DFT results

PBE predicts that L12 Fe3Pd [Pm-3m] has a net moment of 2.08 μB/atom.